Simulation summary

freestanding ($\bar{1}$11)-oriented monoclinic ZrO$_{2}$ (P21/c) thin film with a thickness of 3 cation layers, O → 2 F substitution, 4 per 44 Å² on each side
functional: LDA on r²SCAN+rVV10 geometries
remark: not checked against measurements
E$_{surf}$ (mean of both faces, relative to the crystal and free HF and H2O at 0 K): -1.25 J m-2
relative energy (references: monoclinic P21/c bulk, free HF and free H$_{2}$O, 0 K): -574.9 meV per cation
oxygen-to-fluorine substitution energy of the bare film per O replaced by 2 F (reactant HF, byproduct H$_{2}$O, negative if favorable): -1.759 eV
magnitude of the vacuum-level offset between the two faces: 0.00 eV

unsupported 5-cation-layer Hf$_{0.5}$Zr$_{0.5}$O$_{2}$ (101) slab cleaved from the tetragonal P42/nmc phase, 2×1 periodicity, adsorbate-free, plane-by-plane Hf/Zr alternation, hkl relative to a 3.6 × 3.6 × 5.2 Å cell
functional: r²SCAN on r²SCAN+rVV10 geometries
remark: not checked against measurements
E$_{surf}$ (mean of both faces): 1.27 J m-2
excess energy over the monoclinic bulk crystal (space group P21/c): 473.0 meV per cation
ΔE$_{bulk}$ of the parent phase relative to the m-phase (P21/c): 114.1 meV per cation
magnitude of the vacuum-level offset between the two faces: 0.03 eV

unsupported 7-cation-layer HfO$_{2}$ (011) slab cleaved from the centrosymmetric orthorhombic Pbcn phase, indices defined for lattice constants 4.9, 5.7, 5.2 Å, nothing adsorbed
functional: HSE06 on r²SCAN+rVV10 geometries
remark: not checked against measurements
E$_{surf}$ (mean of both faces): 1.70 J m-2
excess energy over the monoclinic bulk crystal (space group P21/c): 638.7 meV per cation
ΔE$_{bulk}$ of the parent phase relative to the m-phase (P21/c): 65.5 meV per cation
magnitude of the vacuum-level offset between the two faces: 0.00 eV

freestanding anatase (I41/amd) TiO$_{2}$ (101) slab with 4 cation layers, uncovered surfaces
functional: HSE06 on r²SCAN+rVV10 geometries
remark: not checked against measurements
E$_{surf}$ (mean of both faces): 0.59 J m-2
magnitude of the vacuum-level offset between the two faces: 0.00 eV

(100) slab in vacuum with 6 cation layers cleaved from bulk θ-Al$_{2}$O$_{3}$ (space group C2/m), indexing cell 11.8 × 2.9 × 5.6 Å, surface cell 2×1, HF coverage per face: 3 per 33 Å²
functional: PBEsol on r²SCAN+rVV10 geometries
remark: not checked against measurements
E$_{surf}$ (mean of both faces, relative to the crystal and free HF at 0 K): -0.73 J m-2
E − E(bulk R$\bar{3}$c corundum + free HF) at 0 K: -28.4 meV per cation
energy of the crystal that it was cut from relative to the bulk α (corundum, R-3c) phase: 94.7 meV per cation
energy of adsorption on the initially bare film, per HF (negative when energetically favoured): -0.988 eV

free-standing rutile (P42/mnm) SnO$_{2}$(100) slab with 6 cation layers, biaxially strained by +2%, no adsorbates
functional: r²SCAN on r²SCAN+rVV10 geometries
remark: not checked against measurements
E$_{surf}$ (mean of both faces, relative to the equally strained crystal): 1.47 J m-2
energy relative to the bulk rutile (P42/mnm) phase without strain: 504.1 meV per cation
energy of the equally strained crystal that it was cut from relative to the bulk rutile (P42/mnm) phase without strain: 22.4 meV per cation
magnitude of the vacuum-level offset between the two faces: 0.00 eV

WSi$_{2}$ (space group I4/mmm, tetragonal), (101) facet, outer planes as cut: W/Si/Si/W at depths of 0.0/1.0/2.0/3.0 Å, axes: 3.2 × 3.2 × 7.9 Å
functional: RPBE//rev-vdW-DF2
remark: not checked against measurements
E$_{surf}$ (at mid-range chemical potentials): 3.71 J m-2

freestanding 5-cation-layer (001) slab cleaved from bulk C2/m β-Ga$_{2}$O$_{3}$, indices defined for lattice constants 12.2, 3.0, 5.8 Å, nothing adsorbed
functional: one-shot HSE06 on r²SCAN+rVV10 orbitals and geometries
remark: not checked against measurements
E$_{surf}$ (mean of both faces): 1.34 J m-2
energy relative to the bulk β (C2/m) phase: 311.0 meV per cation

CoSi$_{2}$, (335) facet, fluorite-type, no reconstruction, stoichiometric stepped surface with (111) terraces ending in a full Si-Co-Si layer, edge termination ranked second in stability by PBEsol at the midpoint of the chemical potential range, minimum coordination number 5 (on Si)
functional: LDA on rescaled PBEsol geometries
remark: not checked against measurements
E$_{surf}$: 2.21 J m-2

free-standing (01-11) film of 6 cation layers cut from hexagonal (P-3m1) La2O3, indices referred to a 3.9 × 3.9 × 6.1 Å cell, in-plane lattice parameters optimized, as-cut areas used, clean surfaces
functional: LDA on r²SCAN+rVV10 geometries
remark: not checked against measurements
E$_{surf}$ (mean of both faces): 0.79 J m-2
energy relative to the bulk hexagonal (P-3m1) phase: 225.2 meV per cation
magnitude of the vacuum-level offset between the two faces: 0.00 eV

a free-standing (110) film of 8 cation layers cut from zinc blende (F-43m) GaN, indexed on a 4.5 × 4.5 × 4.5 Å cell, bare
functional: r²SCAN+rVV10
remark: not checked against measurements
E$_{surf}$ (mean of both faces): 2.26 J m-2
total energy with respect to the bulk wurtzite structure (space group P63mc): 518.1 meV per cation
energy of the crystal that it was cut from relative to the bulk wurtzite (P63mc) phase: 13.6 meV per cation
magnitude of the vacuum-level offset between the two faces: 0.00 eV

Ni$_{2}$Si (space group Pnma, orthorhombic), (101) facet, outer planes as cut: Ni/Ni/Ni/Si at depths of 0.0/0.3/0.4/0.7 Å, axes: 5.0 × 3.7 × 7.0 Å
functional: optB88-vdW//rev-vdW-DF2
remark: not checked against measurements
E$_{surf}$ (at mid-range chemical potentials): 2.54 J m-2

Cu (space group Fm$\bar{3}$m, cubic), (7 5 $\bar{1}$) free surface, unreconstructed (110) vicinal
functional: r²SCAN+rVV10 on rescaled PBEsol geometries
remark: not checked against measurements
E$_{surf}$: 2.15 J m-2